Calculated properties

Si0.5Ge0.5(100)-(2×1), with one H on each dimer atom, etch step (*Ge)(*GeH)(*Si)SiH + Cl2(g) → (*Ge)(*Si)SiHCl + *GeHCl (Cl2 breaking the Si-Ge dimer bond), at a site where one Si atom starts bonded to H at 1.49, Si at 2.36, Ge at 2.40, Ge at 2.45 Å, 1.22 nm² cell by r2SCAN+rVV10 (remark: one random arrangement of the alloy) -> zero-point correction to the activation barrier (from the adsorbed state) 0.00 eV, zero-point correction to the transition-state energy (relative to the separated reactants) 0.00 eV, zero-point correction to the adsorption energy before reaction 0 eV, zero-point correction to the reaction energy (from the separated reactants to the product) 0.05 eV
hydroxylated α-cristobalite SiO2(101) with 4.9 single silanols per nm², reaction O-InMe2* + O3 → O-InMe(CH2-OOOH)* (oxidant's insertion; following O-H* + InMe3 → O-InMe2* + CH4; the grafted In is bonded to one O and one OH of the surface), 1.63 nm² surface cell by r2SCAN+rVV10 (remark: an electron probably moves on adsorption; the surface has already gained unpaired spins) -> zero-point correction to the activation barrier (from the adsorbed state) -0.19 eV, zero-point correction to the adsorption energy before reaction 0.05 eV
AlN(10-10), with one NH2 on each top Al and one H on each top N, etch step *Al + *NH2 + HF(g) + HF(g) → *Al-F + HF(g) + NH3(g) (HF turning NH2 into NH3, with a second HF as the proton's relay), 0.93 nm² cell by r2SCAN+rVV10 (remark: the saddle covers only a later part of the step) -> zero-point correction to the activation barrier (from the start of the path) 0.02 eV, zero-point correction to the transition-state energy (relative to the separated reactants) 0.23 eV
otherwise H-terminated Si(111), reaction SiHCl3(g) → SiHCl2* + Cl* (dissociative adsorption) at two neighbouring top atoms (bare Si and bare Si), 1.15 nm² surface cell by r2SCAN+rVV10 -> zero-point correction to the activation barrier (from the adsorbed state) -0.02 eV, zero-point correction to the transition-state energy (relative to the separated reactants) -0.01 eV, zero-point correction to the adsorption energy before reaction 0.01 eV, zero-point correction to the reaction energy (from the separated reactants to the product) 0.03 eV